At the hybrid DFT (HSE06) level, La4PtTe3 (Cmmm) shows a net magnetization of 0.00 μB/atom.
According to r2SCANh, In2SnTe (I-42d) has a net magnetization of 0.00 μB/atom.